Calculated properties

| Compound | Space group | Case | Method | Remark | Result |
|---|---|---|---|---|---|
| rhombohedral CdMnBr$_{4}$ | R$\bar{3}$m | substitutional Au impurity at the Mn site ($\mathrm{Au_{Mn}}$), 1 in every 4 substituted | r2SCAN+rVV10 | - | net spin magnetization integrated over the cell 16 μ_B; maximum atom-resolved spin moment 4.524 μ_B |
| Mg3Ni8Sn | Cm | - | DFT (LDA) | - | DOS within ~0.4 eV of E$_{F}$ 0.976 states/eV per atom |
| hexagonal YCu$_{2}$Al$_{3}$ | P6/mmm | substitutional Zn impurity at the Al site ($\mathrm{Zn_{Al}}$), 1 in every 18 substituted | DFT (PBEsol) | - | energy of substitution -0.04 eV |
| tetragonal Au$_{2}$Zn$_{2}$In | P4/mbm | neutral missing In atom ($\mathrm{v_{In}}$), 30-site supercell | hybrid DFT (HSE06) | - | DOS within ~0.4 eV of E$_{F}$ 0.257 states/eV per atom |
| LaAuSTe | Pbcm | - | DFT (r2SCAN) | - | lattice constant a 6.549 Å; b 7.748 Å; c-axis length 8.097 Å |
| orthorhombic HfTiVSi$_{2}$Ge | Pmmn | - | DFT (PBEsol) | doubtful: the cell and its end members may not have kept one structure | alloy formation enthalpy from the Cmmm parent compounds Ti$_{2}$VSi$_{2}$Ge and Hf$_{2}$VSi$_{2}$Ge 9.357 meV/atom |
| FeCoNi3 | Cmcm | (001) surface, 6.9 Å film | hybrid DFT (HSE06) | doubtful: the run may have ended in a false, metastable or unconverged electronic or spin state | work function φ 4.28 eV |
| ordered LaP$_{0.8}$As$_{0.2}$ | - | thin (001)-oriented layer, ~11 Å thick ({110} of the parent cubic lattice) | DFT (PBEsol) | - | work function φ 3.32 eV |
| tetragonal CuZnCdInS$_{4}$ | I$\bar{4}$ | - | DFT (PBEsol) | - | average electron effective mass 0.09 m_0 |
| half-Heusler ScNiBi | F-43m | (110) surface, 6.5 Å film | DFT (r2SCAN) | - | avg. NN distance r$_{NN}$ 2.602 Å; separation of the film's two opposite outermost atomic planes 4.819 Å; closest atom–atom distance 2.468 Å |
| monoclinic HgIn$_{2}$Se$_{2}$Te$_{2}$ | C2 | substitutional Pb impurity at the In site ($\mathrm{Pb_{In}}$) (site 1 of 2), 1 in every 10 substituted | DFT (r2SCAN) | - | lattice constant a 8.682 Å; b 12.03 Å; c-axis length 6.220 Å; avg. dopant–NN distance (4 neighbors) 2.903 Å; ΔV/V (per-atom volumes) 1.144 % |
| orthorhombic CdGaNO | Pca2$_{1}$ | - | SOGGA | - | average electron effective mass 0.11 m_0 |